Computed values

At the r2SCAN level, Hf3TiP4 (space group P-3m1, No. 164) shows a density of 8.481 g/cm³, a mean distance to the nearest neighbour of 2.554 Å, a lattice constant a of 3.624 Å and a lattice constant c of 24.35 Å. According to r2SCAN, BaSnCu2P2 (space group P-3m1, No. 164) has a density of 5.889 g/cm³, a mean distance to the nearest neighbour of 2.619 Å, a lattice constant a of 4.068 Å, a lattice constant c of 8.758 Å and a mean distance from the Sn site to its 12 nearest neighbours of 3.075 Å. According to r2SCAN, PbSi3 (space group P3m1, No. 156) has a density of 4.963 g/cm³, a mean distance to the nearest neighbour of 2.433 Å, a lattice constant a of 4.067 Å, a lattice constant c of 20.42 Å and a mean distance from the Pb site to its 4 nearest neighbours of 2.609 Å. At the r2SCAN level, TaNiPd (space group Pmmn) shows a density of 13.28 g/cm³, a mean distance to the nearest neighbour of 2.602 Å, a lattice constant a of 3.228 Å, a lattice constant b of 8.171 Å, a lattice constant c of 6.562 Å and a mean distance from the Ta site to its 12 nearest neighbours of 2.762 Å. At the r2SCAN+D3(BJ) level, TaMn2S6 (space group C2/m, No. 12) (↑↓↑↓ spin stacking of (010) planes) shows a density of 4.700 g/cm³ and a mean distance to the nearest neighbour of 2.352 Å. At the HSE06 level, MgCd3SeTe3 (space group Amm2, No. 38) shows a density of 5.133 g/cm³, a mean distance to the nearest neighbour of 2.732 Å, a lattice constant a of 4.555 Å, a lattice constant b of 9.099 Å, a lattice constant c of 12.85 Å and a mean distance from the Cd site to its 4 nearest neighbours of 2.794 Å. At the HSE06 level, InAl7As7P (space group Cm, No. 8) shows a density of 3.852 g/cm³, a mean distance to the nearest neighbour of 2.445 Å, a lattice constant a of 13.38 Å, a lattice constant b of 4.029 Å, a lattice constant c of 13.95 Å and a β of the conventional cell of 100.0 °. At the r2SCAN+D3(BJ) level, CS2 (space group P63/mmc) shows a density of 3.086 g/cm³, a mean distance to the nearest neighbour of 2.132 Å, a lattice constant a of 2.789 Å, a lattice constant c of 12.17 Å and a shortest distance from C to another atom of 2.132 Å. Measurements on CS2 (Cmce) find a density of 1.554 g/cm³.